{"formula": "CoNiGa2Ge", "sg": "P3m1, No. 156", "xc": "PBEsol", "shear elastic modulus [GPa]": 70, "Young's modulus (Y) [GPa]": 180}